Simulation summary

Crystal	Case	Functional	Remark	Result
c-diindium trioxide	Na$_{\mathrm{In}}$, at the In site with 6 O neighbors (average distance 2.19 Å), spin moment 1 μB in the +1 charge state and 0 μB in the 0 charge state	r²SCAN	the same atoms are lower as another defect; such energies were too low in their lab check	vertical transition energy for radiative electron capture, initial charge state +1 0.08 eV
C$_{2}$H$_{5}$* dissociation to C$_{2}$H$_{4}$* + H* at the (100) surface of iridium	-	harmonic transition-state theory on RPBE//rev-vdW-DF2	-	log10(k$_{f}$/s⁻¹) at 200 °C 9.1; log10(k$_{f}$/s⁻¹) at 300 °C 9.6; log10(k$_{f}$/s⁻¹) at 400 °C 10.0; lg(k$_{rev}$/s⁻¹) at 300 °C, site-normalised, unit coverages 5.8
gaseous HfCpF	name: (cyclopentadienyl)fluorohafnium	binary-encounter-Bethe (BEB) theory on G0W0 levels//ωB97X-D3(BJ)	not checked against measurements; spin-contaminated	total EI cross section (8 eV) 0.684 Å²; total EI cross section (10 eV) 1.67 Å²; total EI cross section (12 eV) 2.96 Å²; total EI cross section (15 eV) 4.88 Å²; total EI cross section (20 eV) 8.54 Å²; total EI cross section (30 eV) 13.6 Å²
amorphous Si3N4 with 4.3 NH2 and 4.3 NH per nm²	etch step (*N)3SiF + HF(g) + H2O(g) → (*N)2SiF2 + *NH + H2O(g) (HF breaking the Si-N back bond, with H2O as the proton's relay), at the Si that starts bonded to F at 1.61, N at 1.74, N at 1.74 and N at 1.75 Å, whose 1.74 Å bond breaks, 1.16 nm² cell	transition-state theory on rev-vdW-DF2//r²SCAN+rVV10	r2SCAN+rVV10 missed its lab check on barriers; a higher saddle may lie on the way; a lower path may exist; its edge-sharing tetrahedra may be unusually reactive; one patch of a glass that a learned potential made; one site of one small amorphous model; the surface is metastable, as it has a lower form	log10 of the rate constant in s⁻¹ for reaction from the adsorbed state at 25 °C -23.4; log10 of the rate constant in s⁻¹ for reaction from the adsorbed state at 250 °C -7.5; log10 of the rate constant in s⁻¹ for reaction from the adsorbed state at 600 °C 1.1
m-hafnium(IV) oxide	nearest-neighbor Mg$_{\mathrm{Hf}}$–Cu$_{\mathrm{i}}$ pair, charge 0, spin 1/2, about C1 symmetry, nucleus: O with 1 Cu at 1.95 Å and 3 Hf at 2.14 to 2.22 Å, 1.95 Å from the atom with the most spin	HSE06	-	¹⁷O principal hyperfine coupling constant (smallest in magnitude) -25.4 MHz; ¹⁷O A-tensor eigenvalue of intermediate magnitude -25.5 MHz; ¹⁷O A-tensor eigenvalue of largest magnitude -69.7 MHz; core spin-polarisation contribution to A$_{iso}$(¹⁷O) 11.6 MHz
W/o-Hf$_{0.5}$Zr$_{0.5}$O$_{2}$/W stack in short circuit ((001)-oriented Pca2_1 film, (110)-oriented metal)	8 cation planes thick, ordered alloy, bcc W strained to fit the film, abrupt single-domain model, polarization counted from cubic fluorite, with Ti in place of the metal of the electrode's first plane at its top interface, polarized toward the top interface, planes counted from the interface that the polarization points away from	r²SCAN+rVV10	not checked against measurements	avg. cation Bader charge, cation plane no. 1 2.41 e; avg. cation Bader charge, cation plane no. 2 2.67 e; avg. cation Bader charge, cation plane no. 3 2.67 e; avg. cation Bader charge, cation plane no. 4 2.67 e; avg. cation Bader charge, cation plane no. 5 2.67 e; avg. cation Bader charge, cation plane no. 6 2.67 e
anion-substituted wurtzite Al$_{0.75}$Sc$_{0.25}$N with 2.08 C and 2.08 O atoms per 100 anion sites	stress-free, one Al$_{36}$Sc$_{12}$CN$_{46}$O SQS, homogeneous ferroelectric reversal along the path through the layered-hexagonal nonpolar reference	LDA	the same calculation in r2SCAN+rVV10 missed its lab check; real films switch at far lower fields	E$_{c}$ (intrinsic, max. path slope, forward) 12.0 MV/cm; backward-switching intrinsic E$_{c}$, from the steepest gradient of the energy–polarization path 11.8 MV/cm
α-cristobalite SiO$_{2}$(101) slab with 4.9 single Si–OH groups per square nanometer of surface	reaction O-Zr(NEtMe)3* + H → O-Zr(NEtMe)2(NMeCHMe)* + H2 (hydrogen abstraction by a radical; following O-H* + Zr(NEtMe)4 → O-Zr(NEtMe)3* + HNEtMe; the grafted Zr is bonded to one O and one OH of the surface), 1.63 nm² surface cell	rev-vdW-DF2//r²SCAN+rVV10	not checked against measurements	E$_{rxn}$ (non-interacting reactants to non-interacting products) -0.96 eV; reaction energy ΔE$_{r}$ before product desorption, referenced to the separated reactants -0.99 eV; ΔE for desorption of the volatile product 0.03 eV
Cl diffusion along the Σ13 (320)[001] symmetric tilt grain boundary in fcc Cu	-	r²SCAN	this method missed its lab check	activation energy for migration of the Cl–vacancy pair on Cu sites along [001] 1.13 eV; activation energy for migration of the Cl–vacancy pair on Cu sites along [2$\bar{3}$0] 1.52 eV
4H-carborundum	nearest-neighbor B$_{\mathrm{C}}$–Mg$_{\mathrm{Si}}$ pair, 4H polytype, charge 0, spin 1/2, on the hexagonal site of Si and the quasi-cubic site of C, about C1 symmetry, nucleus: B with 3 Si at 1.93 Å and 1 Mg at 2.29 Å, part of the defect, 3.6 Å from the atom with the most spin	HSE06	this charge is never the stable one	¹¹B quadrupolar coupling constant C$_{Q}$ 5.40 MHz; η 0.05; net spin within the atom's Voronoi cell 0.009 electrons; net p-electron spin within the atom's projector augmented-wave sphere 0.010 electrons
glassy Nb$_{2}$O$_{5}$	one H2O molecule	transition-state theory on r²SCAN+rVV10	not checked against measurements; a learned potential made the glass; for the intact gas, which may also react with the glass; uncertain by an order of magnitude or more; a real film may be far more permeable; in some cells one of the path's saddles is unconfirmed, so the barrier may be too low, or a lower path may be missing, or what the saddle joins is unconfirmed, or the barrier is only a lower bound for its path, or the energy may include a settling of the glass	log10 P (P in mol m⁻¹ s⁻¹ Pa⁻¹, dilute gas, 200 °C, median of 5 cells) -17.5; log10 P (P in mol m⁻¹ s⁻¹ Pa⁻¹, dilute gas, 400 °C, median of 5 cells) -17.0
clean (110) surface of molybdenum	C atom (bonded to 2 H, O and C; one of 4 alike) of intact adsorbed Hf(OEt)4, surface coverage 0.65 nm⁻²	RPBE ΔSCF on r²SCAN+rVV10 geometries	its lab check passed, but had no case like this	C 1s binding energy (referenced to the Fermi level, calibrated to one measured line) 286.09 eV